Computed values

Within r²SCAN+rVV10, PdK2Te2 (space group Immm, #71) is found to have a lowest optical vibration of 49 cm⁻¹ and a highest vibration at Γ, with the longitudinal shift of 204 cm⁻¹.
HgCs2F4 (space group I4/mmm, #139) was studied in r²SCAN+rVV10, where its lowest optical vibration equals 52 cm⁻¹ and its width of negative permittivity between 30 and 330 cm⁻¹ equals 40 cm⁻¹.